| Formula | System | Method | Remark | Result |
|---|---|---|---|---|
| Zn at the Σ3 (111)[1-10] symmetric tilt grain boundary (coherent twin) in fcc Cu | 1.51 solute atoms per nm² | PBEsol | the same calculation in r2SCAN missed its lab check; the solute's site lies off the boundary plane | segregation energy at the most stable site, relative to the most stable site in bulk Cu (negative = bound) -0.01 eV |
| decomposition of adsorbed Hf(NH₂)Cl₂ to adsorbed HfCl₂ and adsorbed NH₂ on Hf/N-terminated HfN(100) | - | harmonic transition-state theory on rev-vdW-DF2 | this method missed its lab check on barriers; the program warned about an electronic state | log10 of the backward rate constant in site⁻¹ s⁻¹ at 300 °C and unit coverages 9.0 |